Simulation summary

* Sc2WCoOs4B2 (space group P4/mbm, #127): GGA-PBEsol ΔHf -0.47 eV per atom
* BiNiO3 (space group P-1): r2SCAN+U ΔHf -1.19 eV per atom
* ordered HgTe0.5Se0.5 (space group Cmmm, #65): r2SCAN+rVV10 ΔHf -0.14 eV per atom
* Zr2Pt2GeSi (space group P2_1/m, #11): r2SCAN+D4 ΔHf -1.16 eV per atom
* GeSiN2S (space group C2, #5): r2SCAN+rVV10 ΔHf -0.73 eV per atom
* GeSb2Se7 (space group P-1): r2SCAN+rVV10 ΔHf -0.20 eV per atom
* Bi2NbO5 (space group P2/c, #13): r2SCAN+rVV10 ΔHf -2.02 eV per atom
* Sr2MgMn2P2O2 (space group P-3m1, #164): r²SCAN ΔHf -1.56 eV per atom
* AuGaSiO5 (space group C2/m): r2SCAN+rVV10 ΔHf -1.81 eV per atom
* ZnTi2GeS6 (space group I41/amd): r2SCAN+rVV10 ΔHf -1.12 eV per atom
* NiS (space group Fm-3m, #225): r²SCAN ΔHf -0.45 eV per atom [experiment: NiS (millerite, R3m): formation enthalpy = -82 kJ/mol (298.15 K)]
* Nb2Te (space group P4/nmm, #129): r2SCAN+rVV10 ΔHf -0.35 eV per atom
* SrRu2O4 (space group I4_1md, #109), spin-restricted: r²SCAN ΔHf -1.58 eV per atom
* Hg2ZnO3 (space group Cc, #9): r2SCAN+rVV10 ΔHf -0.80 eV per atom
* BaSr2Tc3O9 (space group I4/mmm): HSEsol ΔHf -2.35 eV per atom
* RbAgFeF6 (space group I-4m2, #119): r2SCAN+U ΔHf -2.31 eV per atom
* CaAuBi (space group F-43m): r2SCAN+rVV10 ΔHf -0.79 eV per atom
* BaY3InSi2 (space group Pm): r²SCAN ΔHf -0.71 eV per atom
* Tb2MgS4 (space group Fd-3m): HSEsol ΔHf -2.11 eV per atom
* ZnSb2Te4 (space group Fd-3m, #227): HSEsol ΔHf -0.15 eV per atom
* AlPO4 (space group I-4, #82): r2SCAN+rVV10 ΔHf -2.85 eV per atom [experiment: AlPO4 (phase not stated): formation enthalpy = -1733.8 kJ/mol (single crystal, 298 K)]
* SrAg2SnO4 (space group P2/c): r²SCAN ΔHf -1.56 eV per atom
* In5As3N2 (space group P21), no spin: r2SCAN+rVV10 ΔHf -0.21 eV per atom
* ZrGe3 (space group Pm-3m): r²SCAN ΔHf -0.08 eV per atom